| crystal | space group | system | method | remark | result |
|---|---|---|---|---|---|
| diamond cubic Si | Fd-3m | Pt on Si's site next to interstitial Na, net spin 1 μB at charge +2 and 0 μB at charge +1 | r²SCAN | the spin is unsure; the pair isn't bound at some charges; one charge would lose its carrier to a band; such values missed their lab check | E_rel (q = +2, from the q = +1 geometry) 0.10 eV; Huang–Rhys factor in charge state +2, starting from the geometry of charge state +1 7.4; accepting-mode phonon energy ħΩ for charge state +2, along the +2/+1 configuration coordinate 13 meV; E_rel (q = +1, from the q = +2 geometry) 0.12 eV; Huang–Rhys factor in charge state +1, starting from the geometry of charge state +2 6.5; accepting-mode phonon energy ħΩ for charge state +1, along the +2/+1 configuration coordinate 19 meV |
| Ta adatom on bare TiC(100) | - | adsorbed without reacting with the surface | r2SCAN+rVV10 | this method missed its lab check | adatom adsorption energy vs. free atom, sign chosen so that positive means bound 5.70 eV |